amorphous InGaZnO4 cooled from the melt at 270 K/ps, O atom (bonded to 1 In and 3 Zn; 3.06 Å from the defect) at interstitial H (charge -1; as H on metal; nearest metals Zn at 1.6 Å, In at 1.9 Å, Zn at 2.9 Å, In at 3.1 Å and Ga at 3.2 Å) by HSE06 on r²SCAN geometries (remark: such values missed their lab check; a learned potential made the glass; usually not the lowest form at this charge; the sign means little, as η is near 1) -> quadrupole coupling C_Q of ¹⁷O -1.78 MHz
amorphous ternary oxide containing indium and zinc in a mole ratio of 2 to 1, O atom (bonded to 2 In and 2 Zn; 2.62 Å from the defect) at interstitial H (charge -1; as H on metal; nearest metals In at 1.9 Å, In at 1.9 Å, In at 3.0 Å, In at 3.1 Å and In at 3.4 Å) by HSE06 on r²SCAN geometries (remark: such values missed their lab check; a learned potential made the glass; the structure isn't a minimum in HSE06; usually not the lowest form at this charge) -> quadrupole coupling C_Q of ¹⁷O -2.87 MHz
amorphous ternary oxide containing indium and gallium in a mole ratio of 1 to 5, O atom (bonded to 1 In and 2 Ga; 2.70 Å from the defect) at interstitial H (charge -1; as a hydroxyl; nearest metals Ga at 2.5 Å, In at 2.6 Å, Ga at 2.7 Å, Ga at 3.0 Å and Ga at 3.1 Å) by r²SCAN (remark: such values missed their lab check; a learned potential made the glass; metals trap two of the electrons, and in HSE06 such forms are almost never as stable as charge +1) -> quadrupole coupling C_Q of ¹⁷O 4.63 MHz, field-gradient asymmetry η 0.68
amorphous ternary oxide containing indium and gallium in a mole ratio of 1 to 1, O atom (bonded to 3 In and 1 Ga; 3.06 Å from the defect) at interstitial H (charge -1; as H on metal; nearest metals In at 1.8 Å, Ga at 2.1 Å, In at 2.3 Å, Ga at 3.3 Å and In at 3.4 Å) by LAK on r²SCAN geometries (remark: such values missed their lab check; a learned potential made the glass; usually not the lowest form at this charge; the sign means little, as η is near 1) -> quadrupole coupling C_Q of ¹⁷O -1.59 MHz
amorphous In-Ga-Zn oxide (In:Ga:Zn = 4:2:3), O atom (bonded to 2 In and 1 Ga at 1.84 to 2.18 Å), defect-free, quenched sample 5 by LAK on r²SCAN geometries (remark: such values missed their lab check; a learned potential made the glass) -> quadrupole coupling C_Q of ¹⁷O 5.36 MHz
amorphous In2O3, O atom (bonded to 3 In at 2.11 to 2.19 Å), defect-free, quenched sample 2 by r²SCAN (remark: such values missed their lab check; a learned potential made the glass) -> quadrupole coupling C_Q of ¹⁷O 4.17 MHz, field-gradient asymmetry η 0.22
amorphous In-Ga-Zn-O (In:Ga:Zn = 2:2:1), O atom (bonded to 1 Ga and 2 Zn at 1.86 to 2.02 Å), pristine, quenched model 4 by r²SCAN (remark: such values missed their lab check; a learned potential made the glass) -> quadrupole coupling C_Q of ¹⁷O 4.05 MHz, field-gradient asymmetry η 0.62
amorphous In-Ga-Zn-O (In:Ga:Zn = 5:1:6), O atom (bonded to 3 In and 1 Zn at 1.92 to 2.33 Å), pristine, quenched model 4 by LAK on r²SCAN geometries (remark: such values missed their lab check; a learned potential made the glass) -> quadrupole coupling C_Q of ¹⁷O -2.09 MHz
amorphous In-Ga-Zn-O (In:Ga:Zn = 2:1:1), O atom (bonded to 2 In, 1 Ga and 1 Zn at 1.87 to 2.24 Å), pristine, quenched model 7 by LAK on r²SCAN geometries (remark: such values missed their lab check; a learned potential made the glass) -> quadrupole coupling C_Q of ¹⁷O -2.54 MHz
amorphous In-Ga-Zn-O (In:Ga:Zn = 10:1:1), O atom (bonded to 3 In and 1 Zn at 2.03 to 2.17 Å), pristine, quenched model 3 by r²SCAN (remark: such values missed their lab check; a learned potential made the glass) -> quadrupole coupling C_Q of ¹⁷O 2.93 MHz, field-gradient asymmetry η 0.22
amorphous ternary oxide containing indium and zinc in a mole ratio of 1 to 1, O atom (bonded to 3 In and 1 Zn at 1.90 to 2.21 Å), pristine, quenched model 4 by r²SCAN (remark: such values missed their lab check; a learned potential made the glass) -> quadrupole coupling C_Q of ¹⁷O -1.59 MHz, field-gradient asymmetry η 0.27
Ga2O3 with an amorphous structure, O atom (bonded to 3 Ga; 3.08 Å from the defect) at interstitial H (charge +1; as a hydroxyl; nearest metals Ga at 2.4 Å, Ga at 2.4 Å, Ga at 2.7 Å, Ga at 2.7 Å and Ga at 2.7 Å) by r²SCAN (remark: such values missed their lab check; a learned potential made the glass) -> quadrupole coupling C_Q of ¹⁷O 6.08 MHz, field-gradient asymmetry η 0.17